Relaxed structures from a DFT study of interstitial C near the interface of SiO2 on 4H-SiC(11-20)

They can include metastable forms and reference structures, such as a clean host or a free molecule. Learned potentials proposed many of the starting structures, and made any amorphous part.

A periodic cell (C81H4O57Si106, charge -2), relaxed in r2SCAN:
248
Lattice="10.6618 0 0 0 10.0772 0 0.455 0.5969 26.1351" pbc="T T T"
C 8.117 2.109 0.519
Si 2.853 0.166 0.647
C 2.843 2.086 0.594
C 6.435 9.528 0.611
Si 8.148 0.201 0.711
Si 4.586 5.184 0.737
C 4.566 7.063 0.673
Si 6.348 7.633 0.683
C 1.132 9.565 0.719
Si 1.04 2.656 0.794
Si 6.346 2.719 0.782
C 0.954 4.546 0.789
C 6.351 4.591 0.828
Si 9.932 5.342 0.81
C 10.047 7.206 0.751
Si 1.168 7.699 0.871
Si 9.043 2.723 2.146
Si 5.473 0.143 2.167
Si 0.179 0.17 2.218
Si 3.713 2.675 2.202
C 7.279 7.109 2.226
Si 9.053 7.772 2.248
C 3.707 9.625 2.214
C 9.052 9.659 2.222
C 5.481 2.039 2.267
C 0.144 2.054 2.271
C 3.695 4.56 2.251
C 9.041 4.612 2.28
Si 1.923 5.183 2.296
Si 7.265 5.226 2.321
Si 3.738 7.729 2.261
C 1.981 7.063 2.361
C 8.157 2.086 3.724
C 6.381 9.62 3.728
Si 2.823 0.172 3.753
Si 8.152 0.194 3.766
C 2.816 2.063 3.752
Si 1.034 2.683 3.804
Si 6.374 2.684 3.791
C 1.033 4.568 3.823
C 6.367 4.577 3.82
Si 4.594 5.206 3.794
Si 9.924 5.216 3.817
C 4.614 7.103 3.787
C 9.922 7.117 3.789
Si 1.041 7.732 3.836
Si 6.384 7.742 3.764
C 1.047 9.615 3.769
Si 0.152 0.161 5.313
Si 5.49 0.174 5.293
C 0.151 2.059 5.333
C 5.487 2.064 5.321
Si 3.709 2.687 5.301
Si 9.038 2.696 5.3
C 3.706 4.575 5.324
C 9.033 4.583 5.34
Si 1.932 5.209 5.348
Si 7.256 5.215 5.344
C 7.257 7.111 5.316
Si 3.707 7.73 5.32
Si 9.034 7.743 5.324
C 3.708 9.618 5.303
C 9.032 9.628 5.304
C 1.932 7.1 5.351
Si 2.818 0.17 6.849
Si 8.142 0.173 6.841
C 2.817 2.065 6.842
C 8.146 2.068 6.843
C 6.368 9.621 6.838
Si 1.038 2.69 6.869
Si 6.368 2.689 6.861
C 1.042 4.579 6.876
C 6.367 4.578 6.875
Si 4.592 5.212 6.862
Si 9.927 5.213 6.868
C 4.592 7.105 6.85
C 9.918 7.109 6.863
Si 1.034 7.735 6.867
Si 6.368 7.737 6.853
C 1.036 9.62 6.858
C 0.145 2.069 8.412
C 5.477 2.063 8.401
Si 3.7 2.688 8.384
Si 9.033 2.694 8.386
C 3.704 4.577 8.4
C 9.038 4.581 8.399
Si 1.93 5.213 8.408
Si 7.262 5.215 8.405
C 1.923 7.108 8.405
C 7.256 7.107 8.388
Si 3.703 7.734 8.384
Si 9.029 7.736 8.393
C 3.699 9.617 8.388
C 9.028 9.624 8.391
Si 5.474 10.243 8.382
Si 0.147 10.255 8.4
C 2.803 2.059 9.914
C 8.137 2.07 9.93
Si 6.36 2.691 9.942
C 6.378 4.579 9.942
Si 4.599 5.207 9.931
Si 9.927 5.216 9.928
C 4.595 7.1 9.91
C 9.928 7.109 9.93
Si 1.042 7.736 9.937
Si 6.37 7.736 9.914
C 1.027 9.625 9.94
C 6.357 9.623 9.932
Si 2.805 10.24 9.922
Si 8.139 10.252 9.926
Si 1.03 2.693 9.954
C 1.041 4.58 9.952
Si 3.684 2.684 11.439
C 7.284 7.109 11.447
Si 3.707 7.721 11.43
C 5.459 2.072 11.491
C 10.788 2.082 11.52
Si 9.017 2.695 11.467
C 3.708 4.567 11.469
C 9.047 4.583 11.467
Si 1.942 5.216 11.485
Si 7.269 5.214 11.466
C 1.933 7.107 11.47
Si 9.054 7.745 11.464
C 3.688 9.608 11.474
C 9.017 9.627 11.467
Si 5.453 10.258 11.472
Si 10.792 10.261 11.474
C 2.747 2.04 12.925
C 4.656 7.043 12.907
C 8.093 2.049 13.001
Si 6.339 2.691 13.046
C 6.387 4.574 13.03
Si 4.605 5.167 13.006
Si 9.96 5.234 12.976
C 9.957 7.117 13.014
Si 6.397 7.746 12.953
Si 1.077 7.751 13.012
C 1.009 9.625 13.02
C 6.321 9.632 13.005
Si 2.78 10.239 13.003
Si 8.096 10.225 12.997
Si 1.029 2.731 13.067
C 1.092 4.627 13.062
Si 3.576 2.6 14.444
Si 8.982 2.737 14.438
Si 3.861 7.689 14.398
C 9.045 4.617 14.49
Si 7.292 5.303 14.503
C 2.079 7.214 14.541
C 7.267 7.161 14.508
Si 9.025 7.708 14.532
C 3.727 9.53 14.498
C 8.998 9.563 14.488
Si 10.708 10.222 14.515
C 5.362 2.042 14.574
C 10.726 2.041 14.593
C 3.734 4.504 14.597
Si 2.001 5.332 14.601
Si 5.455 10.229 14.582
H 8.513 9.943 15.393
H 2.877 2.098 15.643
O 4.759 7.26 15.739
O 0.97 5.063 15.839
O 3.079 9.469 15.843
O 5.474 2.699 15.9
O 6.442 5.011 15.875
Si 10.023 5.317 15.92
O 9.704 6.927 15.868
O 0.575 9.484 15.879
O 6.199 9.467 15.851
O 8.451 2.347 15.965
O 0.343 2.429 16.008
Si 4.992 4.29 15.99
Si 6.294 7.821 15.962
Si 1.79 8.415 15.961
Si 9.683 2.805 16.941
O 9.612 4.424 17.232
O 4.343 4.633 17.423
O 6.93 7.479 17.424
O 1.643 7.615 17.353
O 9.659 2.046 18.335
Si 1.694 7.831 18.943
Si 7.135 8.121 18.903
Si 4.524 4.323 18.985
O 8.57 8.886 18.981
O 5.833 9.058 19.137
O 3.26 8.108 19.235
O 3.921 2.888 19.325
O 6.093 4.32 19.349
O 0.588 8.95 19.341
O 3.76 10.495 19.631
O 1.369 6.51 19.828
Si 9.294 2.117 19.902
O 3.748 5.413 19.871
Si 4.393 9.058 19.866
Si 9.797 9.22 20.008
O 7.74 2.45 20.137
O 7.149 7.06 20.112
Si 3.275 1.777 20.273
O 1.677 1.981 20.252
O 9.653 0.671 20.483
Si 6.845 3.687 20.637
O 10.147 3.238 20.686
Si 2.451 5.749 20.774
Si 0.965 3.011 21.281
O 1.754 4.418 21.334
O 7.705 4.861 21.318
O 9.692 8.38 21.374
O 4.588 8.663 21.42
Si 7.104 6.336 21.556
O 5.772 3.236 21.729
O 3.686 1.802 21.83
O 2.97 6.654 22.018
O 5.58 6.327 22.111
Si 4.378 7.381 22.39
Si 4.988 2.208 22.681
O 7.997 7.024 22.698
O 0.977 2.368 22.753
Si 8.929 8.332 22.796
O 5.91 0.934 22.97
O 8.005 9.612 23.093
Si 7.211 0.687 23.912
O 8.091 2.053 23.903
O 4.428 7.886 23.915
O 10.046 3.791 24.04
O 10.018 8.128 23.963
O 4.568 2.916 24.051
Si 0.863 3.133 24.172
O 2.248 3.999 24.335
O 7.604 4.577 24.436
O 1.609 10.496 24.438
Si 8.658 3.317 24.754
Si 3.655 3.662 25.143
Si 4.003 8.345 25.405
Si 10.253 8.876 25.374
C 1.08 9.994 25.432
O 6.521 10.489 25.366
O 4.33 5.097 25.54
Si 7.778 5.794 25.529
O 7.459 7.416 25.477
O 3.988 9.973 25.548
O 9.171 10.101 25.508
O 0.714 2.533 25.673
H 6.03 2.892 25.748
O 9.388 5.638 25.703
O 2.491 7.766 25.691
H 1.928 5.54 26.05

A periodic cell (C81H4O57Si106, charge -1, net moment 1 μB), relaxed in r2SCAN:
248
Lattice="10.6618 0 0 0 10.0772 0 0.455 0.5969 26.1351" pbc="T T T"
C 8.116 2.102 0.521
Si 2.852 0.164 0.645
C 2.839 2.082 0.593
C 6.444 9.515 0.613
Si 8.152 0.196 0.711
Si 4.586 5.177 0.734
C 4.568 7.058 0.672
Si 6.352 7.621 0.677
C 1.127 9.564 0.724
Si 1.036 2.649 0.785
Si 6.345 2.713 0.777
C 0.953 4.539 0.79
C 6.35 4.585 0.827
Si 9.931 5.335 0.808
C 10.05 7.199 0.752
Si 1.168 7.693 0.878
Si 9.039 2.716 2.143
Si 5.475 0.14 2.169
Si 0.172 0.164 2.218
Si 3.71 2.669 2.197
C 7.282 7.101 2.228
Si 9.055 7.765 2.245
C 3.708 9.619 2.215
C 9.049 9.653 2.229
C 0.141 2.049 2.268
C 5.477 2.033 2.265
C 3.695 4.554 2.252
C 9.04 4.606 2.281
Si 1.924 5.176 2.294
Si 7.263 5.217 2.318
Si 3.739 7.72 2.259
C 1.986 7.057 2.363
C 2.811 2.058 3.749
C 8.152 2.081 3.724
C 6.381 9.612 3.729
Si 2.821 0.166 3.754
Si 8.151 0.188 3.766
Si 1.03 2.677 3.801
Si 6.369 2.677 3.79
C 1.032 4.563 3.822
C 6.364 4.569 3.821
Si 4.592 5.199 3.792
Si 9.924 5.209 3.816
C 4.619 7.097 3.785
C 9.926 7.11 3.789
Si 1.044 7.725 3.835
Si 6.389 7.732 3.767
C 1.046 9.609 3.77
Si 0.15 0.158 5.313
Si 5.487 0.166 5.29
C 0.145 2.054 5.331
C 5.481 2.057 5.321
Si 3.702 2.68 5.3
Si 9.033 2.689 5.297
C 3.703 4.569 5.325
C 9.032 4.577 5.339
Si 1.929 5.202 5.346
Si 7.256 5.207 5.344
C 7.263 7.103 5.317
Si 3.711 7.723 5.318
Si 9.038 7.734 5.323
C 3.706 9.611 5.303
C 9.031 9.622 5.306
C 1.935 7.095 5.352
Si 2.813 0.164 6.847
Si 8.14 0.169 6.842
C 2.811 2.059 6.84
C 8.141 2.063 6.842
C 4.595 7.098 6.85
C 6.366 9.613 6.837
Si 1.033 2.683 6.868
Si 6.363 2.683 6.86
C 1.037 4.572 6.877
C 6.366 4.572 6.874
Si 4.591 5.205 6.861
Si 9.924 5.207 6.868
C 9.923 7.103 6.862
Si 1.038 7.728 6.869
Si 6.369 7.728 6.852
C 1.035 9.614 6.857
C 5.472 2.058 8.4
C 10.801 2.063 8.411
Si 3.694 2.682 8.382
Si 9.027 2.687 8.387
C 3.702 4.571 8.398
C 9.034 4.575 8.399
Si 1.927 5.206 8.409
Si 7.259 5.208 8.403
C 1.927 7.101 8.405
C 7.259 7.101 8.388
Si 3.706 7.726 8.382
Si 9.033 7.728 8.394
C 3.697 9.611 8.387
C 9.026 9.617 8.389
Si 5.472 10.238 8.382
Si 10.805 10.248 8.396
C 2.798 2.055 9.912
C 8.131 2.063 9.929
Si 6.355 2.684 9.942
C 6.372 4.573 9.942
Si 4.595 5.201 9.931
Si 9.925 5.208 9.928
C 4.598 7.094 9.909
C 9.93 7.102 9.929
Si 1.041 7.729 9.937
Si 6.372 7.728 9.915
C 1.023 9.619 9.939
C 6.355 9.616 9.928
Si 2.801 10.238 9.921
Si 8.134 10.245 9.924
Si 1.024 2.687 9.954
C 1.038 4.574 9.951
Si 3.678 2.678 11.44
C 7.285 7.103 11.448
Si 3.709 7.712 11.433
C 5.453 2.065 11.489
C 10.782 2.077 11.518
Si 9.012 2.689 11.466
C 3.704 4.56 11.469
C 9.043 4.577 11.465
Si 1.938 5.209 11.485
Si 7.266 5.207 11.469
C 1.935 7.102 11.469
Si 9.056 7.736 11.465
C 3.686 9.601 11.467
C 9.014 9.621 11.464
Si 5.45 10.251 11.464
Si 10.789 10.255 11.477
C 2.743 2.034 12.923
C 4.655 7.035 12.907
C 8.089 2.045 13
Si 6.336 2.686 13.045
C 6.384 4.569 13.028
Si 4.603 5.159 13.009
Si 9.956 5.229 12.977
C 9.957 7.112 13.014
Si 1.077 7.743 13.015
Si 6.392 7.738 12.956
C 1.005 9.618 13.018
C 6.313 9.627 12.998
Si 2.773 10.231 12.998
Si 8.091 10.223 12.994
Si 1.025 2.724 13.067
C 1.087 4.621 13.06
Si 3.572 2.594 14.446
Si 8.978 2.731 14.442
Si 3.859 7.681 14.401
C 9.04 4.61 14.488
Si 7.289 5.298 14.505
C 2.077 7.207 14.541
C 7.265 7.157 14.507
Si 9.024 7.701 14.536
C 3.725 9.522 14.491
C 8.993 9.556 14.48
Si 10.702 10.217 14.515
C 5.36 2.038 14.574
C 10.722 2.035 14.591
C 3.729 4.498 14.596
Si 1.996 5.325 14.606
Si 5.453 10.222 14.584
H 8.504 9.935 15.385
H 2.874 2.086 15.642
O 4.758 7.258 15.74
O 0.965 5.055 15.838
O 3.069 9.473 15.825
O 6.2 9.464 15.845
O 5.471 2.693 15.893
O 6.436 5.006 15.872
Si 10.018 5.309 15.924
O 9.701 6.92 15.867
O 0.567 9.474 15.874
O 8.447 2.338 15.964
O 0.338 2.425 16.003
Si 4.987 4.286 15.994
Si 6.293 7.816 15.968
Si 1.786 8.41 15.963
Si 9.679 2.795 16.944
O 9.604 4.415 17.23
O 4.337 4.625 17.424
O 6.93 7.477 17.425
O 1.645 7.612 17.352
O 9.661 2.036 18.336
Si 1.695 7.821 18.947
Si 7.134 8.118 18.908
Si 4.519 4.31 18.988
O 8.57 8.879 18.98
O 5.83 9.055 19.136
O 3.264 8.088 19.234
O 3.927 2.867 19.316
O 6.089 4.312 19.349
O 0.588 8.94 19.343
O 3.74 10.477 19.631
O 1.365 6.498 19.827
Si 9.291 2.107 19.904
O 3.74 5.392 19.877
Si 4.39 9.047 19.865
Si 9.797 9.212 20.008
O 7.737 2.44 20.131
O 7.146 7.057 20.116
O 1.674 1.98 20.25
Si 3.27 1.766 20.268
O 9.653 0.662 20.485
Si 6.844 3.678 20.634
O 10.14 3.229 20.691
Si 2.445 5.738 20.778
Si 0.96 3.005 21.282
O 1.743 4.413 21.348
O 7.703 4.852 21.317
O 9.685 8.373 21.376
O 4.588 8.655 21.42
Si 7.101 6.325 21.557
O 5.778 3.224 21.731
O 3.682 1.795 21.826
O 2.966 6.647 22.019
O 5.578 6.316 22.116
Si 4.376 7.371 22.387
Si 4.982 2.2 22.677
O 7.994 7.009 22.704
O 0.974 2.358 22.757
Si 8.923 8.318 22.795
O 5.898 0.922 22.981
O 8 9.595 23.113
Si 7.2 0.676 23.912
O 8.087 2.038 23.91
O 4.425 7.88 23.915
O 4.562 2.909 24.049
O 10.04 3.789 24.04
O 10.017 8.115 23.962
Si 0.858 3.134 24.166
O 2.241 4.001 24.34
O 7.598 4.566 24.439
O 1.623 10.485 24.441
Si 8.654 3.307 24.748
Si 3.651 3.658 25.136
Si 4.003 8.341 25.4
Si 10.258 8.861 25.368
C 1.09 9.987 25.426
O 6.523 10.479 25.376
O 4.327 5.091 25.542
Si 7.778 5.785 25.524
O 7.463 7.409 25.477
O 9.201 10.1 25.522
O 3.99 9.968 25.555
O 0.711 2.524 25.667
H 6.027 2.88 25.748
O 9.387 5.632 25.704
O 2.488 7.771 25.695
H 1.926 5.533 26.05

A periodic cell (C81H4O57Si106, charge -1, net moment 1 μB), relaxed in r2SCAN:
248
Lattice="10.6618 0 0 0 10.0772 0 0.455 0.5969 26.1351" pbc="T T T"
C 8.088 2.071 0.547
C 2.843 2.063 0.64
C 6.406 9.475 0.639
Si 2.827 0.165 0.665
Si 8.112 0.183 0.703
Si 4.57 5.152 0.69
C 4.566 7.051 0.65
C 10.05 7.219 0.721
Si 6.364 7.582 0.667
C 1.108 9.596 0.748
Si 1.034 2.689 0.834
Si 6.337 2.692 0.784
C 0.987 4.57 0.807
C 6.354 4.566 0.8
Si 9.961 5.343 0.771
Si 1.166 7.73 0.844
Si 9.044 2.714 2.133
Si 5.463 0.139 2.179
Si 0.162 0.203 2.232
Si 3.711 2.667 2.209
C 7.289 7.09 2.231
Si 3.735 7.714 2.244
Si 9.066 7.769 2.221
C 3.702 9.612 2.226
C 9.041 9.657 2.221
C 5.472 2.03 2.287
C 0.146 2.081 2.34
C 3.708 4.558 2.25
C 9.049 4.613 2.259
Si 1.941 5.2 2.291
Si 7.268 5.207 2.296
C 1.985 7.077 2.349
C 8.153 2.087 3.734
C 6.384 9.612 3.738
Si 2.817 0.171 3.763
Si 8.154 0.195 3.753
C 2.813 2.065 3.771
Si 1.034 2.697 3.832
Si 6.373 2.678 3.791
C 1.044 4.582 3.829
C 6.372 4.569 3.817
Si 4.602 5.2 3.78
Si 9.931 5.216 3.797
C 4.628 7.099 3.779
C 9.934 7.119 3.782
Si 1.053 7.736 3.818
Si 6.399 7.728 3.763
C 1.041 9.62 3.787
Si 0.155 0.179 5.319
Si 5.488 0.17 5.29
C 5.485 2.063 5.332
Si 3.707 2.689 5.305
Si 9.038 2.698 5.296
C 3.711 4.58 5.327
C 9.041 4.586 5.334
Si 1.936 5.216 5.343
Si 7.265 5.211 5.333
C 7.273 7.108 5.317
Si 3.721 7.73 5.309
Si 9.045 7.74 5.312
C 3.712 9.618 5.308
C 9.036 9.631 5.307
C 0.149 2.07 5.361
C 1.943 7.11 5.351
Si 2.82 0.176 6.845
Si 8.149 0.18 6.842
C 8.147 2.075 6.849
Si 6.381 7.734 6.845
C 6.373 9.622 6.842
C 2.816 2.071 6.851
Si 1.039 2.697 6.88
Si 6.37 2.693 6.862
C 1.046 4.586 6.883
C 6.376 4.583 6.873
Si 4.601 5.214 6.857
Si 9.932 5.218 6.861
C 4.606 7.108 6.85
C 9.935 7.115 6.858
Si 1.05 7.738 6.87
C 1.042 9.626 6.865
C 0.146 2.077 8.423
C 5.479 2.073 8.405
Si 3.702 2.696 8.384
Si 9.033 2.7 8.39
C 3.712 4.585 8.401
C 9.043 4.589 8.399
Si 1.936 5.219 8.41
Si 7.267 5.218 8.399
C 1.94 7.115 8.408
C 7.271 7.114 8.389
Si 3.716 7.735 8.38
Si 9.046 7.74 8.389
C 3.706 9.623 8.389
C 9.035 9.629 8.389
Si 0.15 10.26 8.398
Si 5.482 10.255 8.382
C 2.807 2.071 9.916
C 8.139 2.078 9.932
Si 6.363 2.7 9.945
C 6.38 4.589 9.944
Si 4.604 5.216 9.933
Si 9.936 5.222 9.928
C 4.611 7.11 9.91
C 9.942 7.117 9.93
Si 1.052 7.743 9.937
Si 6.386 7.74 9.92
C 1.032 9.634 9.942
C 6.366 9.63 9.927
Si 2.811 10.255 9.924
Si 8.143 10.26 9.922
Si 1.033 2.703 9.959
C 1.049 4.591 9.954
Si 3.687 2.695 11.444
Si 3.723 7.728 11.436
C 5.462 2.082 11.491
C 10.791 2.095 11.52
Si 9.021 2.706 11.467
C 3.715 4.577 11.472
C 9.053 4.595 11.465
Si 1.948 5.226 11.487
Si 7.275 5.222 11.473
C 1.947 7.119 11.47
C 7.298 7.12 11.453
Si 9.069 7.75 11.466
C 3.696 9.618 11.465
C 9.025 9.637 11.463
Si 5.461 10.266 11.462
Si 10.8 10.273 11.48
C 2.753 2.053 12.925
C 4.665 7.053 12.91
C 8.099 2.064 12.998
Si 6.347 2.706 13.047
C 6.395 4.589 13.031
Si 4.613 5.176 13.016
Si 9.966 5.249 12.98
C 9.969 7.131 13.015
Si 1.089 7.761 13.02
Si 6.4 7.756 12.963
C 1.015 9.636 13.016
C 6.322 9.647 12.996
Si 8.1 10.244 12.994
Si 2.781 10.251 12.996
Si 1.036 2.743 13.065
C 1.098 4.64 13.061
Si 8.99 2.751 14.441
Si 3.87 7.701 14.406
Si 3.582 2.615 14.451
C 9.051 4.63 14.488
Si 7.299 5.319 14.511
C 2.088 7.228 14.542
C 7.274 7.18 14.515
Si 9.034 7.719 14.541
C 3.736 9.543 14.486
C 9.003 9.575 14.476
Si 10.711 10.239 14.512
C 5.371 2.061 14.575
C 10.735 2.057 14.579
C 3.739 4.518 14.602
Si 2.006 5.347 14.613
Si 5.462 10.243 14.585
H 8.514 9.956 15.38
H 2.886 2.099 15.645
O 4.767 7.284 15.742
O 0.975 5.078 15.841
O 3.076 9.502 15.813
O 6.211 9.49 15.841
O 5.484 2.714 15.89
O 6.447 5.026 15.874
Si 10.027 5.326 15.932
O 9.711 6.938 15.868
O 0.577 9.499 15.867
O 8.467 2.35 15.958
O 0.359 2.454 15.98
Si 4.997 4.306 16.009
Si 6.301 7.843 15.985
Si 1.796 8.436 15.968
Si 9.704 2.804 16.939
O 9.614 4.424 17.227
O 4.356 4.646 17.437
O 6.925 7.523 17.445
O 1.655 7.646 17.353
O 9.715 2.018 18.307
Si 7.121 8.187 18.929
Si 4.543 4.281 18.998
Si 1.706 7.847 18.955
O 8.562 8.943 18.976
O 5.806 9.128 19.125
O 4.181 2.741 19.228
O 3.294 8.052 19.226
O 0.594 8.969 19.338
O 6.091 4.43 19.407
O 3.574 10.438 19.689
O 1.355 6.531 19.822
Si 9.322 2.148 19.873
O 3.623 5.227 19.9
Si 4.367 9.072 19.87
O 7.761 2.499 20.02
Si 9.8 9.257 20.006
O 1.771 2.298 20.088
O 7.143 7.132 20.141
Si 3.301 1.833 20.219
O 9.676 0.71 20.479
O 10.145 3.292 20.63
Si 6.883 3.703 20.627
Si 2.395 5.757 20.808
Si 0.962 3.101 21.263
O 7.742 4.881 21.301
O 9.664 8.414 21.365
O 4.627 8.671 21.409
O 1.605 4.561 21.493
Si 7.128 6.344 21.558
O 3.702 1.903 21.777
O 5.902 3.155 21.756
O 2.996 6.697 21.986
O 5.603 6.328 22.119
Si 4.405 7.393 22.375
O 1.038 2.249 22.583
Si 5.004 2.188 22.674
O 8.04 6.989 22.713
Si 8.918 8.334 22.793
O 5.766 0.81 22.994
O 7.914 9.552 23.104
Si 7.067 0.577 23.934
O 4.437 7.901 23.905
O 10.04 8.192 23.94
O 7.849 1.976 23.986
O 10.047 3.285 23.989
O 4.649 2.905 24.062
Si 0.885 2.533 24.222
O 2.203 3.611 24.38
O 7.675 4.507 24.422
O 1.28 0.856 24.466
Si 8.643 3.171 24.74
Si 3.634 3.556 25.134
Si 3.991 8.36 25.383
Si 10.255 8.942 25.352
O 6.407 10.335 25.404
O 4.263 5.037 25.539
Si 7.835 5.73 25.498
O 7.503 7.362 25.49
O 3.893 9.989 25.527
C 0.96 10.136 25.506
O 9.058 10.056 25.493
O 9.454 5.576 25.655
O 2.489 7.772 25.684
H 6.01 2.831 25.775
O 0.551 2.6 25.892
H 1.962 5.519 26.047

A periodic cell (C81H4O57Si106), relaxed in r2SCAN:
248
Lattice="10.6618 0 0 0 10.0772 0 0.455 0.5969 26.1351" pbc="T T T"
Si 2.825 0.202 0.529
C 8.128 2.116 0.511
C 2.834 2.111 0.591
C 6.492 9.517 0.601
Si 8.192 0.212 0.705
Si 4.601 5.179 0.733
C 4.589 7.053 0.675
C 10.068 7.232 0.695
Si 6.37 7.625 0.664
Si 1.037 2.671 0.79
Si 6.355 2.722 0.767
C 0.961 4.56 0.788
C 6.364 4.592 0.821
Si 9.942 5.354 0.784
C 1.108 9.572 0.843
Si 1.164 7.712 0.892
Si 9.042 2.74 2.136
Si 5.489 0.156 2.156
Si 3.716 2.681 2.191
C 7.299 7.12 2.221
Si 3.749 7.745 2.243
Si 9.072 7.794 2.219
C 3.726 9.641 2.171
C 9.062 9.678 2.24
Si 0.176 0.2 2.276
C 5.485 2.048 2.256
C 0.146 2.077 2.279
C 3.705 4.567 2.25
C 9.053 4.634 2.271
Si 1.937 5.196 2.292
Si 7.274 5.234 2.311
C 1.997 7.079 2.365
Si 2.845 0.179 3.733
C 2.819 2.073 3.744
C 8.157 2.102 3.721
C 6.394 9.63 3.727
Si 8.159 0.209 3.764
Si 1.042 2.701 3.806
Si 6.373 2.694 3.782
C 1.044 4.585 3.822
C 6.373 4.586 3.815
Si 4.601 5.217 3.786
Si 9.936 5.23 3.808
C 4.633 7.116 3.774
C 9.941 7.132 3.772
Si 1.061 7.744 3.833
Si 6.404 7.747 3.765
C 1.063 9.63 3.796
Si 0.164 0.186 5.326
Si 5.493 0.18 5.285
C 0.152 2.078 5.334
C 5.488 2.074 5.316
Si 3.709 2.696 5.295
Si 9.04 2.709 5.295
C 3.711 4.588 5.322
C 9.042 4.597 5.333
Si 1.938 5.22 5.346
Si 7.265 5.223 5.338
C 7.277 7.119 5.311
Si 3.726 7.741 5.31
Si 9.048 7.75 5.313
C 3.718 9.628 5.292
C 9.043 9.641 5.306
C 1.947 7.115 5.353
Si 2.824 0.181 6.837
Si 8.152 0.186 6.845
C 2.818 2.076 6.837
C 8.148 2.081 6.839
C 4.607 7.114 6.845
Si 6.382 7.742 6.845
C 6.376 9.63 6.835
Si 1.04 2.702 6.87
Si 6.371 2.7 6.857
C 1.045 4.59 6.877
C 6.375 4.589 6.869
Si 4.601 5.22 6.859
Si 9.932 5.224 6.866
C 9.936 7.121 6.853
Si 1.052 7.743 6.874
C 1.046 9.631 6.863
C 0.146 2.079 8.412
C 5.479 2.076 8.396
Si 3.701 2.698 8.38
Si 9.032 2.704 8.39
C 3.709 4.587 8.395
C 9.041 4.592 8.397
Si 1.935 5.22 8.411
Si 7.265 5.221 8.401
C 1.938 7.116 8.406
C 7.27 7.117 8.384
Si 3.715 7.738 8.379
Si 9.044 7.743 8.39
C 3.706 9.626 8.38
C 9.035 9.632 8.386
Si 0.15 10.262 8.4
Si 5.481 10.258 8.38
C 2.805 2.07 9.908
C 8.137 2.078 9.929
Si 6.361 2.699 9.943
C 6.376 4.588 9.94
Si 4.6 5.216 9.932
Si 9.932 5.221 9.93
C 4.607 7.11 9.905
C 9.938 7.117 9.926
Si 1.048 7.742 9.938
Si 6.382 7.74 9.918
C 1.03 9.634 9.941
C 6.363 9.629 9.922
Si 2.809 10.255 9.921
Si 8.14 10.259 9.924
Si 1.03 2.702 9.957
C 1.045 4.589 9.95
Si 3.682 2.691 11.441
C 7.293 7.116 11.447
Si 3.717 7.724 11.433
C 5.459 2.078 11.487
C 10.787 2.092 11.52
Si 9.017 2.703 11.47
C 3.709 4.573 11.467
C 9.048 4.591 11.464
Si 1.942 5.221 11.486
Si 7.27 5.218 11.472
C 1.941 7.115 11.468
Si 9.063 7.747 11.466
C 3.692 9.614 11.461
C 9.02 9.633 11.462
Si 5.457 10.263 11.46
Si 10.796 10.27 11.483
C 2.747 2.045 12.92
C 4.659 7.046 12.903
C 8.097 2.058 13.004
Si 6.343 2.699 13.046
C 6.389 4.581 13.028
Si 4.607 5.169 13.012
Si 9.958 5.241 12.982
C 9.962 7.124 13.013
Si 6.394 7.749 12.956
Si 1.081 7.754 13.018
C 1.008 9.63 13.019
C 6.316 9.64 12.994
Si 2.774 10.243 12.995
Si 8.095 10.238 12.995
Si 1.029 2.736 13.073
C 1.09 4.632 13.059
Si 3.576 2.603 14.446
Si 3.858 7.69 14.397
Si 8.983 2.741 14.455
C 9.042 4.62 14.492
Si 7.29 5.308 14.51
C 2.079 7.215 14.537
C 7.267 7.168 14.504
Si 9.027 7.711 14.539
C 3.727 9.531 14.486
C 8.996 9.567 14.478
Si 10.706 10.227 14.523
C 5.364 2.049 14.573
C 10.729 2.046 14.6
C 3.731 4.507 14.596
Si 1.998 5.335 14.609
Si 5.455 10.231 14.585
H 8.503 9.946 15.381
H 2.877 2.089 15.639
O 4.753 7.266 15.733
O 0.967 5.064 15.838
O 3.066 9.486 15.814
O 6.201 9.471 15.84
O 5.475 2.701 15.889
O 6.431 5.017 15.873
Si 10.021 5.32 15.93
O 9.704 6.931 15.867
O 0.567 9.476 15.877
O 8.456 2.346 15.977
O 0.344 2.435 16.012
Si 4.984 4.291 16.001
Si 6.287 7.823 15.963
Si 1.789 8.415 15.966
Si 9.688 2.807 16.96
O 9.608 4.428 17.235
O 1.653 7.605 17.346
O 4.322 4.605 17.43
O 6.909 7.472 17.417
O 9.681 2.061 18.36
Si 1.685 7.755 18.949
Si 7.097 8.104 18.903
Si 4.497 4.241 18.988
O 8.543 8.845 18.979
O 5.793 9.044 19.136
O 3.947 2.768 19.271
O 6.068 4.272 19.344
O 3.258 7.988 19.259
O 0.572 8.868 19.355
O 3.638 10.39 19.647
O 1.337 6.417 19.802
Si 9.286 2.071 19.924
O 3.685 5.266 19.91
Si 4.356 8.991 19.874
Si 9.777 9.159 20.001
O 7.728 2.406 20.134
O 7.084 7.027 20.096
Si 3.252 1.717 20.255
O 1.662 1.974 20.27
O 9.648 0.613 20.469
Si 6.838 3.649 20.625
O 10.112 3.155 20.785
Si 2.397 5.675 20.79
Si 0.946 2.95 21.34
O 7.688 4.836 21.3
O 1.681 4.384 21.425
O 9.642 8.325 21.373
O 4.575 8.613 21.432
Si 7.037 6.291 21.53
O 5.774 3.209 21.733
O 3.683 1.765 21.811
O 2.916 6.622 22.007
O 5.513 6.239 22.082
Si 4.338 7.317 22.377
Si 4.969 2.193 22.669
O 7.876 7.022 22.689
O 1.008 2.281 22.824
Si 8.855 8.287 22.774
O 5.884 0.918 22.991
O 8.014 9.612 23.123
Si 7.199 0.692 23.898
O 8.092 2.049 23.896
O 4.405 7.807 23.915
O 4.53 2.902 24.039
O 10.041 3.804 24.009
O 9.914 8.02 23.963
Si 0.854 3.159 24.171
O 2.225 4.028 24.355
O 7.599 4.576 24.427
Si 8.656 3.321 24.728
O 0.976 9.752 24.713
Si 3.646 3.676 25.131
Si 10.275 8.857 25.273
Si 4.024 8.304 25.397
O 6.566 10.494 25.377
O 4.338 5.1 25.539
Si 7.785 5.792 25.512
O 7.477 7.416 25.471
O 4.054 9.926 25.538
O 9.335 10.146 25.546
C 1.611 10.521 25.558
O 0.673 2.545 25.677
H 6.034 2.892 25.738
O 9.394 5.628 25.693
O 2.493 7.795 25.724
H 1.941 5.548 26.05
